formula, theory, remark, result
Al0.75Ga0.25As/Al0.3125Ga0.6875As0.9375P0.0625 on GaAs(001), HSE06 + spin-orbit coupling, -, conduction-band offset (second layer minus the first layer) 0.040 eV; valence-band offset (first layer minus the second layer) -0.229 eV; calculated band gap of the first layer 1.961 eV; calculated band gap of the second layer 1.772 eV
"junction between YAlxIn1−xO3 (x = 0.5) and LaAlxIn1−xO3 (x = 0.75), strained to LaAl0.75In0.25O3 (001)", a dielectric-dependent hybrid + spin-orbit coupling, this method failed a lab check: barrier for electrons, conduction-band offset (second layer minus the first layer) 0.009 eV